Relaxed structures from a DFT study of Cl on O's site next to Cl on O's site in Al2O3 (R-3c)

They can include metastable forms and reference structures, such as a clean host or a free molecule. Learned potentials proposed many of the starting structures, and made any amorphous part.

A periodic cell (Al76Cl2O112), relaxed in r2SCAN:
190
Lattice="4.7594 10.9914 -4.332 7.1392 -9.6175 -4.332 -11.8986 -1.3739 -4.332" pbc="T T T"
O -0.716 -1.477 -11.917
O 1.65 0.109 -11.924
O -0.926 1.386 -11.915
Al -0.004 0.008 -11.079
Al -2.273 -3.855 -10.918
Al 0.077 -2.717 -10.584
Al -2.384 1.374 -10.582
Al 2.383 1.377 -10.569
O 3.091 -2.858 -9.757
O 5.479 -1.262 -9.764
O -1.463 -0.002 -9.752
O 3.3 -0.004 -9.751
O 0.7 1.238 -9.798
O 5.502 1.252 -9.764
O -1.665 2.859 -9.77
O -1.658 5.391 -9.757
O -3.799 -4.069 -9.709
O 0.932 -4.116 -9.732
O -1.571 -2.783 -9.681
O -4.009 -1.27 -9.747
O 0.745 -1.252 -9.749
O -4.02 1.259 -9.731
O 3.112 2.851 -9.718
O -3.839 4.117 -9.745
O 0.914 4.129 -9.731
O -1.609 -5.302 -9.644
Al -0.018 2.737 -8.962
Al -4.741 -5.476 -8.891
Al 2.384 -1.374 -8.915
Al 7.135 -1.353 -8.921
Al -2.372 -1.341 -8.872
Al -4.771 2.749 -8.895
Al 4.786 2.742 -8.94
Al -2.385 6.876 -8.925
Al 0.049 -5.486 -8.848
Al -4.735 -8.228 -8.359
Al 2.375 -4.112 -8.426
Al -4.754 0.001 -8.431
Al -0.007 0.007 -8.424
Al 4.77 -0.016 -8.443
Al 9.539 0.021 -8.437
Al -2.407 4.117 -8.439
Al -4.765 8.245 -8.43
Al -2.36 -4.12 -8.325
Al 2.393 4.125 -8.24
O 1.297 2.477 -7.701
O 4.335 4.014 -7.669
O 1.499 5.857 -7.691
O -0.921 -9.624 -7.564
O -5.484 -6.749 -7.572
O 1.47 -5.482 -7.565
O -5.481 -4.232 -7.593
O 4.012 -4.228 -7.583
O 1.647 -2.653 -7.576
O -3.094 -2.625 -7.564
O 6.38 -2.632 -7.611
O -5.663 -1.389 -7.598
O -0.916 -1.358 -7.561
O 3.844 -1.396 -7.605
O 8.611 -1.312 -7.554
O 1.657 -0.169 -7.601
O -3.128 -0.125 -7.573
O 6.417 -0.13 -7.587
O -0.84 1.436 -7.598
O -5.479 1.467 -7.569
O 4.063 1.463 -7.628
O 8.819 1.486 -7.578
O 6.311 2.681 -7.592
O -3.325 2.753 -7.578
O -5.499 4.005 -7.572
O -0.766 3.99 -7.633
O 8.787 4.011 -7.577
O -3.135 5.611 -7.606
O -5.665 6.875 -7.579
O -0.978 6.894 -7.608
O -3.128 8.147 -7.59
O -3.097 -8.351 -7.55
O -0.729 -6.755 -7.546
O -3.292 -5.495 -7.547
O -0.71 -4.222 -7.53
O -7.84 5.643 -7.539
O -7.958 2.773 -7.365
Al 2.394 1.325 -6.85
Al -0.057 5.503 -6.851
Al -4.765 5.479 -6.753
Al -7.139 -6.871 -6.744
Al 2.373 -6.878 -6.736
Al -4.757 -2.745 -6.742
Al 0.001 -2.736 -6.722
Al 4.756 -2.741 -6.743
Al -7.108 1.339 -6.729
Al 7.186 1.339 -6.742
Al -2.439 1.361 -6.743
Al 4.803 5.523 -6.746
Al -2.377 9.622 -6.748
Al -2.371 -6.868 -6.645
Al 2.386 -9.613 -6.259
Al 4.702 -5.449 -6.256
Al -7.143 -1.387 -6.264
Al 2.378 -1.431 -6.284
Al 7.144 -1.374 -6.264
Al -4.788 2.745 -6.252
Al -0.068 2.66 -6.339
Al 4.857 2.721 -6.317
Al -2.43 6.896 -6.293
Al 2.342 6.943 -6.316
Al -4.757 -5.492 -6.243
Al 0.005 -5.494 -6.216
Al -2.384 -1.371 -6.241
Al 7.149 6.867 -6.246
Al -9.335 2.788 -6.041
Al 2.37 4.089 -5.839
O -4.042 -3.969 -5.457
O 3.181 0.006 -5.474
O 0.934 1.3 -5.458
O 3.195 2.492 -5.482
O 0.561 4.231 -5.495
O -1.579 5.485 -5.469
O 0.658 6.781 -5.459
O 3.125 -8.132 -5.421
O 0.963 -6.883 -5.449
O 5.622 -6.826 -5.376
O -1.641 -5.602 -5.38
O 3.102 -5.6 -5.409
O 7.898 -5.593 -5.382
O -8.788 -4.005 -5.423
O 0.737 -4.012 -5.391
O 5.506 -4.007 -5.422
O 3.314 -2.77 -5.42
O -6.227 -2.742 -5.428
O -1.453 -2.734 -5.414
O -8.799 -1.483 -5.426
O -4.041 -1.471 -5.422
O 0.738 -1.5 -5.414
O 5.512 -1.51 -5.428
O -6.413 0.096 -5.421
O -1.667 0.101 -5.395
O 5.72 1.343 -5.429
O -3.856 1.367 -5.417
O -1.68 2.611 -5.421
O -4.058 4.226 -5.418
O 5.483 4.213 -5.385
O 3.345 5.573 -5.438
O 5.51 6.761 -5.409
O 3.103 8.37 -5.409
O 0.925 9.635 -5.407
O -8.577 1.333 -5.344
O -6.381 2.622 -5.335
Al 4.747 -8.24 -4.551
Al -2.389 -4.099 -4.607
Al 2.383 -4.125 -4.557
Al -4.772 -0.005 -4.573
Al -0.011 -0.018 -4.578
Al 4.837 -0.04 -4.586
Al -2.449 4.071 -4.588
Al 4.763 8.224 -4.574
Al -9.529 -0.022 -4.542
Al 2.502 1.13 -4.253
Al -0.255 5.508 -4.249
Al 2.38 -6.88 -4.083
Al 0.005 -2.752 -4.082
Al 4.768 -2.765 -4.091
Al -4.757 -2.736 -4.097
Al -7.134 1.373 -4.054
Al -2.398 1.358 -4.1
Al 4.702 5.435 -4.041
O -0.927 -4.103 -3.256
O -3.103 -2.756 -3.263
O -5.493 -1.263 -3.257
O 4.042 -1.28 -3.258
O 1.474 -0.044 -3.275
O 4.06 1.219 -3.272
Cl 1.632 2.836 -3.339
O -3.13 2.853 -3.257
O -0.989 4.125 -3.252
Cl 1.686 5.495 -3.334
O 1.695 -5.372 -3.238
O 3.854 -4.12 -3.248
O 1.659 -2.864 -3.247
O -0.717 -1.255 -3.244
O -3.312 0.015 -3.246
O -5.486 1.248 -3.24
O -0.766 1.253 -3.225
Al 2.388 -1.396 -2.407
Al -2.374 -1.33 -2.411
Al -0.221 2.734 -2.284
Al 0.011 -0.01 -1.921
O 0.923 -1.38 -1.084
O -1.645 -0.095 -1.083
O 0.693 1.49 -1.054
